Calculated properties

At the r²SCAN level, RuSc3B7 (Cmcm) shows a first-neighbor distance r(B–B) of 1.76 Å, a Ru–B nearest-neighbor distance of 2.24 Å and a Sc–B nearest-neighbor distance of 2.47 Å.

At the r2SCAN+rVV10 level, AlC3NH8Cl2 (P-1) shows a H–C nearest-neighbor distance of 1.09 Å, a N–C nearest-neighbor distance of 1.49 Å, a N–Al nearest-neighbor distance of 1.93 Å and an Al–Cl nearest-neighbor distance of 2.12 Å.

At the r²SCAN level, Al2Pt4HfSc (P-6m2) shows a Pt–Al nearest-neighbor distance of 2.55 Å, a Hf–Pt nearest-neighbor distance of 2.82 Å and a Sc–Pt nearest-neighbor distance of 2.83 Å.

According to r2SCAN+U+rVV10, Mg2CuCl6 (C2/m) has a Cu–Cl nearest-neighbor distance of 2.30 Å and a Mg–Cl nearest-neighbor distance of 2.41 Å.

At the r²SCAN level, Al4Au2Y (Pnma) shows an Au–Al nearest-neighbor distance of 2.58 Å and an Y–Al nearest-neighbor distance of 3.01 Å.

At the r²SCAN level, Ir2CoCr (Cmcm) shows a Co–Ir nearest-neighbor distance of 2.59 Å and a Cr–Ir nearest-neighbor distance of 2.61 Å.

According to r²SCAN, AuHf2C (P63/mmc) has a Hf–C nearest-neighbor distance of 2.29 Å and a Hf–Au nearest-neighbor distance of 2.93 Å.

At the r2SCAN+rVV10 level, ScTl3Sb2S6 (C2/m) shows a Sc–S nearest-neighbor distance of 2.61 Å, a Sb–S nearest-neighbor distance of 2.73 Å and a Tl–S nearest-neighbor distance of 3.14 Å.

According to r2SCAN+U, NbCrAlO6 (P42nm) has an Al–O nearest-neighbor distance of 1.90 Å, a Cr–O nearest-neighbor distance of 1.90 Å and a Nb–O nearest-neighbor distance of 1.94 Å.

According to r2SCAN+rVV10, La2S3 (R-3c) has a La–S nearest-neighbor distance of 2.85 Å.

According to r2SCAN+rVV10, AgTlCs2Br6 (Fm-3m) has an Ag–Br nearest-neighbor distance of 2.74 Å, a Tl–Br nearest-neighbor distance of 2.79 Å and a Cs–Br nearest-neighbor distance of 3.91 Å.

At the r²SCAN level, WBaN3 (P2) shows a first-neighbor distance r(N–N) of 1.33 Å, a W–N nearest-neighbor distance of 1.77 Å and a Ba–N nearest-neighbor distance of 2.69 Å.